Computed values

With RPBE, we obtain for K$_2$CaRhSi (P4/nmm) (compare: mixture) a V$_{RPBE}$ of 40.91 Å³/atom and a RPBE formation energy of -0.427 eV atom⁻¹. With DFT-PBEsol, we obtain for MgZnP$_2$ (P4/mmm) a D$_{calc}$ of 3.72 g/cc and a density of states at the Fermi energy of 0.59 per eV per atom. With r2SCAN+rVV10, we obtain for Nb$_3$Ga$_2$ (P4/mbm) a solar absorptance of a flat surface of 45 %, a −ε′/ε″ (633 nm) of 0.00, a 633 nm reflectivity of 51 %, a visible light transmittance of a film 10 nm thick of 23 % and a polarization-dependent reflectance difference (633 nm) of 0 points. With DFT-r2SCAN, we obtain for VTcO$_6$ (P1) an optical permittivity ε$_{opt}$ of 5.98, a lowest optical phonon frequency of 92 1/cm, a wavenumber of the highest vibrational mode at the Brillouin zone center with TO–LO splitting of 1006 1/cm, a refractive index for light polarised along the slowest principal axis of 2.81 and a maximum principal value of the vanadium Born effective charge tensor of 8.61 e.